| formula | system | functional | remark | result |
|---|---|---|---|---|
| amorphous SiO2 with 4.1 OH/nm² | reaction O-H* + Ru(tmm)(CO)3 → O-Ru(CO)3(tmm·H)* (Ru(tmm)(CO)3 = tricarbonyl(trimethylenemethane)ruthenium), 1.45 nm² supercell, gas pressure 10 Pa | transition-state theory on optB88-vdW//r²SCAN+rVV10 | r2SCAN+rVV10 missed its lab check on sticking probabilities; one patch of a glass that a learned potential made; the product can fall back, so it assumes a further step that takes 1 s; the reference surface relaxed to a lower form; the slab has a lower form | lg(r_net / s⁻¹) per site, competing pathways excluded, T = 150 °C -0.4; lg(r_net / s⁻¹) per site, competing pathways excluded, T = 250 °C -2.8; lg(r_net / s⁻¹) per site, competing pathways excluded, T = 350 °C -4.6; lg(r_net / s⁻¹) per site, competing pathways excluded, T = 450 °C -5.9 |
| unsaturated bond on a Si atom bonded to three N atoms, close to the interface of Si3N4 on the polar faces of GaN | 1.0 Å into the amorphous Si3N4 from interface 2, the N face, (000-1), of GaN against Si3N4, total charge 0, reaction: Si• + HF → Si-F + H | HISS | one path at one site in one model; the released atom ends up bonded, not free; not checked against measurements | initial-state energy relative to the isolated neutral dangling bond and gas-phase HF -0.18 eV; transition-state energy, ETS, with the bare neutral dangling bond and HF in the gas phase as the energy zero 0.09 eV; asymptotic reaction energy (separated reactants to separated products) -0.83 eV |